First-principles data

formula, space group, method, ΔH_f [eV/atom]
Ca16AlGe15O48, P-1, r2SCANh, -2.50
PdTl, P6₃/mmc, DFT (r2SCAN), -0.21